{"compound": "(101)-oriented alpha-cristobalite SiO2 with 4.9 Q3 Si-OH surface sites per nm²", "system": "band of the O-H stretch of OH bonded to Si (mixed with the O-H stretch of OH bonded to B and Hf; 2 modes per cell) at the reacting site after the step B-O-H* + HfCl4 → B-O-HfCl3* + HCl (earlier: BCl3 binds at O-H and loses Cl as HCl, then H2O replaces the grafted group's Cl with OH, releasing HCl (twice)), cell area 1.6 nm²", "method": "r2SCAN+rVV10", "remark": "the product may have lower forms", "average length of the stretching bonds [Å]": 0.964, "Cartesian IFC between the bonded atoms in the bond direction [eV/Å²]": 49.0, "band composition (share of the assigned motion) [%]": 73}
{"compound": "clean Ru(0001) surface", "system": "band of the Co-C stretch of C bonded to Co, O and three Ru (one mode per cell) at the reacting site after the step CoCp(CO)2 → Co(C5H5)(CO)* + CO*, cell area 1.0 nm²", "method": "rev-vdW-DF2", "remark": "the product may have lower forms", "average length of the stretching bonds [Å]": 1.807}
{"compound": "clean Mo(110) surface", "system": "band of the C-H stretch of CH3 bonded to C (the higher in wavenumber of 2 such; one mode per cell) at the reacting site before the step Et* → CH2=CH2* + H* (earlier: Et is adsorbed alone), cell area 1.1 nm²", "method": "DFT (PBEsol)", "average length of the stretching bonds [Å]": 1.101}
{"compound": "aminated m-HfO2(001) carrying 3.8 μ2-NH2 and 3.8 μ2-OH per nm²", "system": "band of the antisymmetric N-H stretch of NH2 bonded to two Hf (2 modes per cell) at the reacting site before the step N-H* + MoO2Cl2 → N-MoO2Cl* + HCl, cell area 1.1 nm²", "method": "rev-vdW-DF2", "average length of the stretching bonds [Å]": 1.023}
{"compound": "β-Si3N4(10-10) with 4.5 NH2 and 4.5 NH per nm²", "system": "band of the Si-N stretch of NH2 bonded to Hf and Si (mixed with the wag of NH2 bonded to Si; 2 modes per cell) at the reacting site after the step N-H* + Hf(NMe2)4 → N-Hf(NMe2)3* + HNMe2, 1.3 nm² cell", "method": "r2SCAN+rVV10", "remark": "the product may have lower forms", "average length of the stretching bonds [Å]": 1.775, "Cartesian IFC between the bonded atoms in the bond direction [eV/Å²]": 14.6, "band composition (share of the assigned motion) [%]": 45}
{"compound": "Si(110) covered with hydrogen except at the reacting site", "system": "band of the Si-H stretch of SiH3 bonded to Si (the lower in wavenumber of 2 such; 2 modes per cell) at the reacting site after the step SiH3CH3(g) → SiH3* + CH3* (at two bonded surface atoms (bare Si and bare Si)), cell area 1.3 nm²", "method": "rev-vdW-DF2", "remark": "the product may have lower forms", "average length of the stretching bonds [Å]": 1.499}
{"compound": "bare Cu(100)", "system": "band of the Cu-O stretch of O bonded to Cu and Mo (one mode per cell) at the reacting site after the step MoO2Cl2 → MoO2Cl* + Cl*, 1.0 nm² cell", "method": "r2SCAN+rVV10", "remark": "the product may have lower forms", "average length of the stretching bonds [Å]": 2.005, "Cartesian IFC between the bonded atoms in the bond direction [eV/Å²]": 3.0}
{"compound": "Ge(100)-2×1 saturated with one OH and one H per dimer (OH groups aligned on one side of the row)", "system": "band of the O-H stretch of weakly hydrogen-bonded OH bonded to Ge and Hf (one mode per cell) at the reacting site after the step O-H* + HfCl4 → O-HfCl3* + HCl, cell area 1.3 nm²", "method": "rev-vdW-DF2", "remark": "the product may have lower forms", "average length of the stretching bonds [Å]": 0.983}
{"compound": "amorphous InGaZnO4 with 6.9 OH/nm²", "system": "band of the O-H stretch of hydrogen-bonded OH bonded to Al and In (one mode per cell) at the reacting site before the step O-AlCl2* + H2O → O-AlCl(OH)* + HCl (earlier: AlCl3 monomer binds at O-H and loses Cl as HCl), cell area 1.2 nm²", "method": "DFT (PBEsol)", "remark": "one small patch, and a learned potential made the glass", "average length of the stretching bonds [Å]": 1.031}
{"compound": "clean Rh(111) surface", "system": "band of the C-O stretch of CO bonded to Ni (one mode per cell) at the reacting site after the step Ni(CO)4 → Ni(CO)3* + CO*, cell area 1.0 nm²", "method": "r2SCAN+rVV10", "remark": "the product may have lower forms", "average length of the stretching bonds [Å]": 1.138, "Cartesian IFC between the bonded atoms in the bond direction [eV/Å²]": 111.3}
{"compound": "clean Ir(111) surface", "system": "band of the C-C stretch of CH bonded to two C and Ru (the higher in wavenumber of 2 such; 2 modes per cell) at the reacting site after the step RuCp2 → Ru(C5H5)* + C5H5*, cell area 1.0 nm²", "method": "DFT (PBEsol)", "remark": "the product may have lower forms", "average length of the stretching bonds [Å]": 1.429}
{"compound": "clean W(110) surface", "system": "band of the C-C stretch of CH bonded to two C and W (mixed with the bend of CH bonded to two C and two W; bend of CH bonded to two C and W; the highest in wavenumber of 3 such; one mode per cell) at the reacting site after the step aniline → NHPh* + H* (aniline dissociates at a bond to H), cell area 1.1 nm²", "method": "r2SCAN+rVV10", "remark": "the product may have lower forms", "average length of the stretching bonds [Å]": 1.439, "Cartesian IFC between the bonded atoms in the bond direction [eV/Å²]": 25.1, "band composition (share of the assigned motion) [%]": 53}